{"compound": "zincblende ZnS", "system": "V_Zn (q = 0) defect, zinc-rich, 32 atoms/cell", "method": "LDA", "remark": "doubtful: it includes the strain energy of another functional's geometry", "formation energy E_f [eV]": 4.24}
{"compound": "B20 CoSi", "space_group": "P213", "method": "HSEsol", "theoretical Eg [eV]": 0.00}